Q: What does RPBE//rev-vdW-DF2 give for the ligand dissociation step (cyclo[CCHCHCHCHCH])Ru(CHD)(ad) → cyclo[CCHCHCHCHCH](ad) + Ru(CHD)(ad) on the (0001) facet of Ru (chd: 1,3-cyclohexadiene) (remark: this method puts whole depositions too far uphill)?
A: The surface reaction energy ΔE, each adsorbate in its own cell is 0.13 eV.

Task: estimate the optB88-vdW//r2SCAN+rVV10 result for the reaction Ru(EtCp)(NC4H4) → C11H12NRu* + H* (by C-H scission; Ru(EtCp)(NC4H4) = (ethylcyclopentadienyl)(pyrrolyl)ruthenium) on bare Mo(110) surface (in-plane cell area 1.12 nm²) (remark: not checked against measurements).
Answer: annealed-surface reaction energy, separated reactants to adsorbed products -4.89 eV